Simulation summary

Within DFT-PBEsol, neutral Sb$_{\mathrm{Te}}$ (site 1 of 5) in TlGe$_3$SbTe$_5$ (Cm, No. 8) (30-atom cell, from the pure elements) is found to have an E$_f$ of 0.70 eV.

A neutral Sr vacancy in Sr2HgGe (Fm-3m) (32-atom cell, from the pure elements) was studied in r2SCAN+D3(BJ)-ATM (remark: doubtful), where its E$_f$ equals 2.27 eV.

Neutral Vac$_{\mathrm{Ag}}$ in AgPt$_5$ (P4/mmm, No. 123) (24-atom cell, Pt-rich) was studied in PET-OMAD-S (machine-learned potential), where its E$_f$ equals 1.45 eV.

Within DFT-HSE06, neutral Vac$_{\mathrm{Se}}$ (site 1 of 3) in Pb$_7$S$_2$Se$_5$ (C2/m, No. 12) (42-atom cell, from the pure elements) (remark: doubtful: it includes the strain energy of another functional's geometry) is found to have an E$_f$ of 2.42 eV.

Neutral Vac$_{\mathrm{Mn}}$ in MnTiO$_4$ (P2$_1$/c, No. 14) (36-atom cell, from the pure elements) was studied in DFT-PBEsol, where its E$_f$ equals 8.63 eV.

Neutral As$_{\mathrm{P}}$ (site 2 of 7) in ordered In$_{0.625}$Al$_{0.375}$P$_{0.875}$As$_{0.125}$ (R3m, No. 160) (64-atom cell, from the pure elements) was studied in PET-OMat-S (machine-learned potential), where its E$_f$ equals 0.22 eV.

Neutral Vac$_{\mathrm{Ga}}$ (site 4 of 6) in Ga$_6$PAs$_4$Sb (Pmm2, No. 25) (24-atom cell, from the pure elements) was studied in PET-OMAD-S (machine-learned potential), where its E$_f$ equals 2.96 eV.

Neutral Ag$_{\mathrm{In}}$ in In$_2$Ag$_6$Au (C2/m, No. 12) (36-atom cell, from the pure elements) was studied in DFT-HSE06 (remark: doubtful: it includes the strain energy of another functional's geometry), where its E$_f$ equals 0.29 eV.

Neutral Li$_{\mathrm{Si}}$ in BaLi$_2$SiTe$_4$ (I$\bar{4}$2m, No. 121) (32-atom cell, from the pure elements) was studied in TM (remark: doubtful: it includes the strain energy of another functional's geometry), where its E$_f$ equals 1.77 eV.

A neutral In vacancy (site 8 of 8) in In8P3Sb5 (R3m) (48-atom cell, from the pure elements) was studied in PET-OMAD-S (machine-learned potential), where its E$_f$ equals 2.27 eV.

Within DFT (LDA), neutral Zn$_{\mathrm{Cd}}$ in ordered Cd$_{0.5}$Zn$_{0.5}$Te (P3m1, No. 156) (36-atom cell, from the pure elements) (remark: doubtful: it includes the strain energy of another functional's geometry) is found to have an E$_f$ of 0.05 eV.

Neutral Vac$_{\mathrm{Nb}}$ (next to 8 Nb) in Nb$_8$Ta (I4/mmm, No. 139) (27-atom cell, Ta-rich) was studied in mBEEF (remark: doubtful: it includes the strain energy of another functional's geometry), where its E$_f$ equals 3.05 eV.

Within DFT-r2SCAN, neutral Vac$_{\mathrm{Sc}}$ (site 3 of 3) in ordered YSc$_{2.5}$In$_{0.5}$N$_4$ (C2/m, No. 12) (32-atom cell, from the pure elements) is found to have an E$_f$ of 9.61 eV.

Neutral Vac$_{\mathrm{Al}}$ in AlNaSe$_2$ (C2/m, No. 12) (32-atom cell, from the pure elements) was studied in DFT-PBEsol, where its E$_f$ equals 4.53 eV.

A neutral Ti-on-Mo antisite in Ti2MoSi2 (P4/mbm) (40-atom cell, from the pure elements) was studied in OFR2 (remark: doubtful: it includes the strain energy of another functional's geometry), where its E$_f$ equals -0.40 eV.

A neutral Ru vacancy (next to 6 Ru, 7 Sc and 1 Ti) in Sc5TiRu6 (Cmmm) (36-atom cell, from the pure elements) was studied in MACE-MPA-0 (machine-learned potential), where its E$_f$ equals 1.28 eV.

Neutral Vac$_{\mathrm{Al}}$ (next to 6 Al, 2 Cu and 4 Mo) in Al$_{10}$CuNiMo$_4$ (Pmmm, No. 47) (32-atom cell, from the pure elements) was studied in PET-OMat-S (machine-learned potential), where its E$_f$ equals 2.50 eV.

Within optB88-vdW, neutral Vac$_{\mathrm{Se}}$ (site 1 of 5) in ordered Hf$_{0.6}$Ti$_{0.4}$Se$_2$ (P$\bar{3}$m1, No. 164) (45-atom cell, from the pure elements) (remark: doubtful: it includes the strain energy of another functional's geometry) is found to have an E$_f$ of 3.68 eV.

Within DFT-HSE06, neutral Vac$_{\mathrm{Ba}}$ in SrBa$_2$B$_2$O$_6$ (C2/m, No. 12) (33-atom cell, from the pure elements) (remark: doubtful: it includes the strain energy of another functional's geometry) is found to have an E$_f$ of 9.04 eV.

Within AM05, neutral Vac$_{\mathrm{Pd}}$ (next to 8 Pd and 4 Pt) in Pd$_6$PtRh (P4/mmm, No. 123) (32-atom cell, from the pure elements) (remark: doubtful: it includes the strain energy of another functional's geometry) is found to have an E$_f$ of 1.71 eV.

Within OFR2, neutral Ru$_{\mathrm{Cr}}$ in RuCrNb$_2$N$_2$ (P4mm, No. 99) (24-atom cell, from the pure elements) (remark: doubtful: it includes the strain energy of another functional's geometry) is found to have an E$_f$ of 0.61 eV.

Within DFT-PBEsol, neutral Vac$_{\mathrm{Si}}$ in WTiSi (Pnma, No. 62) (24-atom cell, from the pure elements) is found to have an E$_f$ of 3.81 eV.

Within DFT-PBEsol, neutral H$_{\mathrm{i}}$ in AlGa$_5$As$_2$Sb$_4$ (Pmm2, No. 25) (24-atom cell, from the pure elements) is found to have an E$_f$ of 1.23 eV.

Within vdW-DF2, neutral Vac$_{\mathrm{Ba}}$ (3-fold site) in Mg$_2$Ba$_2$Sb$_2$O (P6$_3$/mmc, No. 194) (42-atom cell, from the pure elements) (remark: doubtful: it includes the strain energy of another functional's geometry) is found to have an E$_f$ of 3.82 eV.

Within DFT-HSE06, neutral Vac$_{\mathrm{U}}$ in UCaBa$_2$O$_6$ (P2$_1$/c, No. 14) (40-atom cell, from the pure elements) (remark: doubtful: it includes the strain energy of another functional's geometry) is found to have an E$_f$ of 23.03 eV.

Within DFT-r2SCAN, neutral Vac$_{\mathrm{As}}$ (site 5 of 6) in ordered Ga$_{0.5}$Al$_{0.5}$As (P3m1, No. 156) (48-atom cell, from the pure elements) (remark: doubtful) is found to have an E$_f$ of 4.38 eV.

A neutral Ce vacancy in CeO (Fm-3m) (32-atom cell, Ce-rich) was studied in DFT-r2SCAN, where its E$_f$ equals 2.52 eV.

Within r2SCAN+SOC, neutral Va$_{\mathrm{Nb}}$ (site 1 of 5) in SnVNb$_{14}$ (P4/mmm, No. 123) (32-atom cell, from the pure elements) is found to have an E$_f$ of 2.37 eV.

Neutral Si$_{\mathrm{Ru}}$ in RuTaLiSi (F$\bar{4}$3m, No. 216) (32-atom cell, from the pure elements) was studied in TPSS (remark: doubtful: it includes the strain energy of another functional's geometry), where its E$_f$ equals 4.95 eV.

Neutral Zn$_{\mathrm{Ga}}$ in Ga$_3$ZnZr$_2$ (R$\bar{3}$m, No. 166) (24-atom cell, from the pure elements) was studied in DFT-PBEsol, where its E$_f$ equals 0.24 eV.

Within DFT-HSE06, a neutral Te vacancy (next to 3 Cd and 1 Zn) in Cd2SnZn2Te5 (Cm) (30-atom cell, from the pure elements) is found to have an E$_f$ of 2.69 eV.

Within DFT-PBEsol, neutral Vac$_{\mathrm{Sn}}$ (next to 4 Au and 2 Cu) in Sn$_6$InCuAu$_4$ (P1, No. 1) (24-atom cell, from the pure elements) is found to have an E$_f$ of 1.60 eV.